DFT results

[transition-state theory on rev-vdW-DF2//r2SCAN+rVV10] amorphous HfO2 with 6.7 OH per 100 Å² of surface, reaction O-H* + HfCpCl3 → O-HfCl3* + CpH (HfCpCl3 = trichloro(cyclopentadienyl)hafnium) at a full inhibitor layer of (dimethylamino)trimethylsilane (bound by SiMe3(NMe2) + H* → SiC3H9* + C2H7N; 2.5 per nm²), lateral cell area 1.19 nm², under 10 Pa of gas (remark: not checked against measurements; one patch of a glass that a learned potential made; with estimated vibrations): log10 of the site-normalised net rate (s⁻¹) at 150 °C, parallel reactions not considered = -16.5, log10 of the site-normalised net rate (s⁻¹) at 250 °C, parallel reactions not considered = -14.0, log10 of the site-normalised net rate (s⁻¹) at 350 °C, parallel reactions not considered = -12.2
[r2SCAN+rVV10] bare TiN(100) slab, reaction MoO2(acac)2 → C10H13MoO6* + H* (by C-H scission, on the surface's metal atoms; MoO2(acac)2 = bis(acetylacetonato)dioxomolybdenum) at a full inhibitor layer of aniline (bound by aniline → C6H6N* + ½ H2; 4.5 per nm²), less one molecule per cell,, simulation cell cross-section 1.78 nm² (remark: not checked against measurements; from a constrained structure, not a true saddle; other bonds change too): E_TS − E(separated reactants) = 0.17 eV, ΔE_TS, inhibited minus uninhibited surface, each at its best site = 4.49 eV
[HSE06-D3(BJ)//r2SCAN+rVV10] amorphous SiO2 with 4.1 OH per nm², reaction O-H* + Mn(iPr-amd)2 → O-Mn(iPr-amd)* + HiPr-amd (Mn(iPr-amd)2 = bis(N,N'-diisopropylacetamidinato)manganese), 1.45 nm² cell (remark: not checked against measurements; one patch of a glass that a learned potential made; the slab has a lower form): ΔE_r for forming the adsorbed products from the non-interacting reactants = -2.38 eV, ΔE, separated reactants → separated products = -0.51 eV, ΔE_rxn (separated reactants → separated products, surface annealed) = -0.80 eV, by-product desorption energy = 1.87 eV
[transition-state theory on rev-vdW-DF2//r2SCAN+rVV10] bare W(110), WF6 adsorbed on a full inhibitor layer of acetic acid (bound by AcOH → C2H3O2* + ½ H2; 7.4 per nm²), less one molecule per cell,, 1.48 nm² cell, gas at 10 Pa (remark: not checked against measurements; the adsorbed precursor is ionized, so this holds only at about one per cell; with estimated vibrations): log10 of the equilibrium fractional coverage of the molecular (non-dissociated) precursor state at 400 °C, ignoring its reactions = -5.1
[transition-state theory on rev-vdW-DF2//r2SCAN+rVV10] clean (0001) surface of ruthenium, reaction HfCpCl3 → Hf(C5H5)Cl2* + Cl* (HfCpCl3 = trichloro(cyclopentadienyl)hafnium) at a full inhibitor layer of acetylacetone (enol) (bound by Hacac → C5H7O2* + ½ H2; 2.5 per nm²), lateral cell area 1.57 nm², under 10 Pa of gas (remark: not checked against measurements; from a constrained structure, not a true saddle; the inhibitors move aside, over an unknown barrier; the top may be a constrained point on the way into the layer; with estimated vibrations): lg(k/s⁻¹) for the reaction starting from the adsorbed state, 250 °C = 0.7